ZrTa2Si2 in P4/mbm, no. 127 was studied in MACE-MPA-0 (machine-learned potential), where its elastic constant C44 equals 140.1 GPa, its Poisson's ratio (Hill average) equals 0.225, its longitudinal speed of sound in a polycrystal equals 5.477 km/s, its transverse speed of sound in a polycrystal equals 3.264 km/s and its elastic Debye temperature equals 423.4 K.
Hg3Zn2Te5 in R3m was studied in Stillinger-Weber (force field), where its elastic constant C44 equals 13.35 GPa, its Poisson's ratio (Hill average) equals 0.343, its longitudinal speed of sound in a polycrystal equals 3.088 km/s, its transverse speed of sound in a polycrystal equals 1.510 km/s and its elastic Debye temperature equals 160.0 K.
Within MACE-MPA-0 (machine-learned potential), Co2CuAl3 in P4/mmm, no. 123 is found to have an elastic constant C44 of 112.5 GPa, a Poisson's ratio (Hill average) of 0.290, a longitudinal speed of sound in a polycrystal of 6.757 km/s, a transverse speed of sound in a polycrystal of 3.675 km/s and an elastic Debye temperature of 532.7 K.
VPt3Zn2 in P4/mmm, no. 123 was studied in MACE-MPA-0 (machine-learned potential), where its elastic constant C44 equals 91.58 GPa, its Poisson's ratio (Hill average) equals 0.327, its longitudinal speed of sound in a polycrystal equals 4.492 km/s, its transverse speed of sound in a polycrystal equals 2.278 km/s and its elastic Debye temperature equals 312.4 K.
PdRuF6 in R-3, no. 148 was studied in PBEsol, where its elastic constant C44 equals 37.97 GPa, its largest spin moment on one atom equals 1.047 μB, its Poisson's ratio (Hill average) equals 0.246, its longitudinal speed of sound in a polycrystal equals 3.566 km/s, its transverse speed of sound in a polycrystal equals 2.070 km/s and its elastic Debye temperature equals 292.3 K.
Within PBEsol, Fe2MnSnN in P4/mmm, no. 123 (remark: doubtful) is found to have an elastic constant C44 of 47.37 GPa and a Poisson's ratio (Hill average) of 0.328.
HgGe2S2 in R-3m was studied in PBEsol, where its elastic constant C44 equals 4.47 GPa and its Poisson's ratio (Hill average) equals 0.285.
Within PET-OMAD-S (machine-learned potential), Ta4AlGe in I422, no. 97 is found to have an elastic constant C44 of 112.2 GPa, a Poisson's ratio (Hill average) of 0.286, a longitudinal speed of sound in a polycrystal of 4.729 km/s, a transverse speed of sound in a polycrystal of 2.587 km/s and an elastic Debye temperature of 336.7 K.
Within PET-OMAD-S (machine-learned potential), Ga2SiTe in I-42d is found to have an elastic constant C44 of 35.78 GPa, a Poisson's ratio (Hill average) of 0.279, a longitudinal speed of sound in a polycrystal of 4.244 km/s, a transverse speed of sound in a polycrystal of 2.349 km/s and an elastic Debye temperature of 265.1 K.
Within PET-MAD-S 1.6+D3(BJ) (machine-learned potential), Po3Bi2 in R-3m is found to have an elastic constant C44 of 25.92 GPa and a Poisson's ratio (Hill average) of 0.334.
LaRuIrB2 in I-4m2 was studied in PET-OMat-S (machine-learned potential), where its elastic constant C44 equals 37.69 GPa, its Poisson's ratio (Hill average) equals 0.260, its longitudinal speed of sound in a polycrystal equals 4.840 km/s, its transverse speed of sound in a polycrystal equals 2.759 km/s and its elastic Debye temperature equals 363.0 K.
Sc2Mn2CSi2 in I4/mmm, no. 139 was studied in PET-OMat-S (machine-learned potential), where its elastic constant C44 equals 62.90 GPa, its Poisson's ratio (Hill average) equals 0.252, its longitudinal speed of sound in a polycrystal equals 7.566 km/s, its transverse speed of sound in a polycrystal equals 4.355 km/s and its elastic Debye temperature equals 597.8 K.
Sc2Fe3Cu in P6_3/mmc, no. 194 was studied in MACE-MPA-0 (machine-learned potential), where its elastic constant C44 equals 45.86 GPa, its Poisson's ratio (Hill average) equals 0.305, its longitudinal speed of sound in a polycrystal equals 5.534 km/s, its transverse speed of sound in a polycrystal equals 2.930 km/s and its elastic Debye temperature equals 399.9 K.
SiBiTe3 in P-31m, no. 162 was studied in rev-vdW-DF2, where its elastic constant C44 equals 9.37 GPa and its Poisson's ratio (Hill average) equals 0.274.
Within PET-OMAD-S (machine-learned potential), YTaAl in P4/nmm, no. 129 is found to have an elastic constant C44 of 31.11 GPa and a Poisson's ratio (Hill average) of 0.336.
LaPtPdIn in R3m, no. 160 was studied in PET-OMat-S (machine-learned potential), where its elastic constant C44 equals 26.58 GPa, its Poisson's ratio (Hill average) equals 0.340, its longitudinal speed of sound in a polycrystal equals 3.490 km/s, its transverse speed of sound in a polycrystal equals 1.718 km/s and its elastic Debye temperature equals 203.3 K.
V5Rh4Pd in P4/mmm, no. 123 was studied in HSE06, where its elastic constant C44 equals 107.5 GPa and its Poisson's ratio (Hill average) equals 0.333.
RuCuGa2 in P4/mmm, no. 123 was studied in SevenNet-l3i5 (machine-learned potential) (remark: doubtful: it relaxed to a cell whose proportions differ from the given one's by over 8%), where its elastic constant C44 equals 18.23 GPa, its Poisson's ratio (Hill average) equals 0.425, its longitudinal speed of sound in a polycrystal equals 3.852 km/s, its transverse speed of sound in a polycrystal equals 1.387 km/s and its elastic Debye temperature equals 193.8 K.
MgPd8 in I4/mmm was studied in EAM (force field), where its elastic constant C44 equals 59.12 GPa, its Poisson's ratio (Hill average) equals 0.393, its longitudinal speed of sound in a polycrystal equals 4.483 km/s, its transverse speed of sound in a polycrystal equals 1.886 km/s and its elastic Debye temperature equals 255.8 K.
Within PET-OMat-S (machine-learned potential), CrRh2 in I4/mmm is found to have an elastic constant C44 of 152.2 GPa, a Poisson's ratio (Hill average) of 0.258, a longitudinal speed of sound in a polycrystal of 6.104 km/s, a transverse speed of sound in a polycrystal of 3.485 km/s and an elastic Debye temperature of 487.0 K.
Within MACE-MPA-0 (machine-learned potential), SrPd2P4 in I4/mmm, no. 139 is found to have an elastic constant C44 of 16.95 GPa, a Poisson's ratio (Hill average) of 0.385, a longitudinal speed of sound in a polycrystal of 4.553 km/s, a transverse speed of sound in a polycrystal of 1.970 km/s and an elastic Debye temperature of 244.0 K.
Within rev-vdW-DF2, ordered HfS0.5Te1.5 in P-3m1, no. 164 is found to have an elastic constant C44 of 11.00 GPa and a Poisson's ratio (Hill average) of 0.206.
BaPtO3 in P6_3mc, no. 186 was studied in SevenNet-l3i5 (machine-learned potential), where its elastic constant C44 equals 9.71 GPa and its Poisson's ratio (Hill average) equals 0.342.
Within HSE06+D3, ZrW2O8 in P-3m1, no. 164 (remark: doubtful: the cell is unstable against strain in DFT) is found to have an elastic constant C44 of 11.40 GPa and a Poisson's ratio (Hill average) of 0.296.